Simulation summary

At the MS0 level, SnMoS4 (R3m) (remark: doubtful: the gap is so narrow that the bands may be inverted) shows a hole mass (harmonic mean over directions) of 0.901 m_e. According to r2SCAN+rVV10, LuO4Ta (Cmc2_1, no. 36) has a hole mass (harmonic mean over directions) of 1.880 m_e. At the DFT-PBEsol level, LiAg2AlF6 (Fm-3m) (remark: doubtful) shows a hole mass (harmonic mean over directions) of 2.523 m_e. At the DFT (LDA) level, Li3Sb (Immm, no. 71) (remark: doubtful) shows a hole mass (harmonic mean over directions) of 0.274 m_e. At the DFT-r2SCAN level, C6HfSn2Ti3 (P3m1, no. 156) shows a hole mass (harmonic mean over directions) of 0.643 m_e. According to PBEsol+U, Rb2MnCl5Br (I4mm) (remark: doubtful) has a hole mass (harmonic mean over directions) of 1.266 m_e. According to DFT (LDA), HgS2Se2Zn3 (Cmm2, no. 35) has a hole mass (harmonic mean over directions) of 0.213 m_e. According to DFT-PBEsol, F6PbSr (R-3, no. 148) (remark: doubtful) has a hole mass (harmonic mean over directions) of 7.339 m_e. According to DFT-PBEsol, HgMg2Te4Zn (P-4m2, no. 115) has a hole mass (harmonic mean over directions) of 0.233 m_e, a shear modulus (Hill average) of 14.04 GPa, a Young's modulus (Hill average) of 37.75 GPa, an elastic constant C11 of 64.07 GPa and an elastic constant C12 of 22.75 GPa. At the MS0 level, Na2NbO6Ta (Imm2, no. 44) (remark: doubtful) shows a hole mass (harmonic mean over directions) of 1.632 m_e. According to PBEsol+D3(BJ), AuLi3Se2 (R-3c, no. 167) has a hole mass (harmonic mean over directions) of 0.556 m_e. According to DFT-r2SCAN, Al2N3Sc (I-4m2, no. 119) (remark: doubtful) has a hole mass (harmonic mean over directions) of 1.770 m_e. According to DFT-r2SCAN, In5P3AsSb (Cm) has a hole mass (harmonic mean over directions) of 0.081 m_e. According to r2SCAN+D3(BJ)-ATM, Ba2O5RbTa (Immm, no. 71) (remark: doubtful) has a hole mass (harmonic mean over directions) of 3.412 m_e. At the mTASK level, GaAl6Sb7 (I-4m2) shows a hole mass (harmonic mean over directions) of 0.215 m_e. At the rVV10 level, O4Sc2Sr (C2/m, no. 12) (remark: doubtful) shows a hole mass (harmonic mean over directions) of 3.123 m_e. At the DFT-r2SCAN level, GeMg2O6Sn (R3, no. 146) shows a hole mass (harmonic mean over directions) of 1.869 m_e, a shear modulus (Hill average) of 96.14 GPa, a Young's modulus (Hill average) of 243.4 GPa, a highest zone-centre vibration of the computed cell of 675.0 cm⁻¹, an energy of mixing from MgGeO3 and MgSnO3 in the R-3 structure of 12.34 meV/atom and a Poisson's ratio (Hill average) of 0.266. According to DFT-r2SCAN, CdLi2MgSb2 (P-4m2, no. 115) has a hole mass (harmonic mean over directions) of 0.213 m_e. At the r2SCAN+D4 level, AuCs3K2Sb2 (R-3m, no. 166) shows a hole mass (harmonic mean over directions) of 0.987 m_e. At the DFT-r2SCAN level, Cs2NaP (P6_3/mmc, no. 194) shows a hole mass (harmonic mean over directions) of 2.609 m_e and a highest zone-centre vibration of the computed cell of 174.4 cm⁻¹. At the DFT-r2SCAN level, Hg3MgS4 (P-43m, no. 215) shows a hole mass (harmonic mean over directions) of 0.267 m_e. According to DFT-r2SCAN, CdMgS4Zn2 (I-42m, no. 121) has a hole mass (harmonic mean over directions) of 0.487 m_e and a highest zone-centre vibration of the computed cell of 371.9 cm⁻¹. At the DFT-r2SCAN level, CaF6Mn (R-3m, no. 166) shows a hole mass (harmonic mean over directions) of 4.095 m_e and a largest spin moment on one atom of 2.562 μB. According to DFT-PBEsol, ZnAlAsS (R3m) has a hole mass (harmonic mean over directions) of 0.268 m_e, a shear modulus (Hill average) of 36.88 GPa, a Young's modulus (Hill average) of 94.58 GPa, an elastic constant C11 of 128.7 GPa and an elastic constant C12 of 46.94 GPa. According to DFT-r2SCAN, AgTe2Y (P-3m1, no. 164) has a hole mass (harmonic mean over directions) of 0.258 m_e. At the r2SCAN+rVV10 level, GaZrCN (R3m) (remark: doubtful) shows a hole mass (harmonic mean over directions) of 0.304 m_e. According to DFT-PBEsol, Na2InSbBr6 (R3) has a hole mass (harmonic mean over directions) of 0.441 m_e, a shear modulus (Hill average) of 4.97 GPa, a Young's modulus (Hill average) of 13.57 GPa, an elastic constant C11 of 22.06 GPa, an elastic constant C12 of 14.10 GPa and an elastic constant C13 of 14.23 GPa. At the optB88-vdW level, Pb3Se2Te4Zn3 (P1, no. 1) shows a hole mass (harmonic mean over directions) of 0.319 m_e. According to DFT-PBEsol, AlInLi2Se4 (I-4, no. 82) has a hole mass (harmonic mean over directions) of 0.579 m_e, a shear modulus (Hill average) of 15.04 GPa, a Young's modulus (Hill average) of 39.62 GPa, an elastic constant C11 of 48.22 GPa, an elastic constant C12 of 25.86 GPa and an elastic constant C13 of 31.98 GPa. According to DFT-r2SCAN, Al2NP (Pmc2_1, no. 26) has a hole mass (harmonic mean over directions) of 0.449 m_e. At the DFT-r2SCAN level, GaO4V (F-43m, no. 216) (remark: doubtful) shows a hole mass (harmonic mean over directions) of 2.929 m_e. According to EV93, KRbLaYTe2S2 (P2/m) has a hole mass (harmonic mean over directions) of 0.487 m_e.